Simulation summary

Calculations on ZrPdCuIn (P-43m) with mBEEF (remark: doubtful: it includes the strain energy of another functional's geometry) yield an energy relative to the F-43m order of 5.639 meV/atom.